First-principles data

| compound | space group | case | theory | remark | result |
|---|---|---|---|---|---|
| hexagonal Tc<sub>3</sub>ReSc<sub>2</sub>(11-23) surface | P6<sub>3</sub>/mmc, no. 194 | - | r2SCAN | - | surface energy per unit area 2.6 J m⁻² |
| trigonal Cd<sub>2</sub>YBaLi<sub>3</sub>Sb<sub>4</sub> | P3m1, no. 156 | temperature: 300 | r2SCAN | - | lattice thermal conductivity along the most conductive direction at 300 K (BTE, r2SCAN) 1.74 W/(m·K); mean κ<sub>lat</sub> at 300 K with no phonon–isotope scattering (r2SCAN phonon BTE) 1.52 W/(m·K); four-phonon contribution to the total scattering rate of heat-carrying phonons at 300 K (BTE, r2SCAN) 12.4 %; r2SCAN BTE mean free path Λ<sub>50</sub> at 50% thermal conductivity accumulation at 300 K 34.5 nm; r2SCAN phonon thermal conductivity in the a direction at 300 K from Boltzmann transport theory 1.74 W/(m·K); r2SCAN lattice thermal conductivity κ<sub>L</sub> in the b direction at 300 K from the phonon Boltzmann equation 1.74 W/(m·K) |
| Ga2AlO4 | R3m | (0001) surface | r2SCAN | may be polar | surface energy per unit area 0.9 J m⁻² |
| CrFe3Si4 | R3 | - | r2SCAN | - | E<sub>f</sub> -0.2 eV/atom |
| rhombohedral NbTiCa<sub>2</sub>O<sub>6</sub> | R3, no. 146 | - | r2SCAN | - | calculated E<sub>gap</sub> 0.4 eV |
| monoclinic ZnTlCsSiTe<sub>4</sub> | C2/c, no. 15 | - | r2SCAN | - | r2SCAN BTE mean free path Λ<sub>50</sub> at 50% thermal conductivity accumulation at 300 K 3.2 nm; four-phonon contribution to the total scattering rate of heat-carrying phonons at 300 K (BTE, r2SCAN) 27.4 % |
| trigonal ZnPt<sub>4</sub>B<sub>2</sub> | P-3m1, no. 164 | - | r2SCAN | - | calculated E<sub>gap</sub> 0.0 eV |
| BiAsO3 | Cc | - | r2SCAN | - | ion-clamped dielectric constant 4.74 |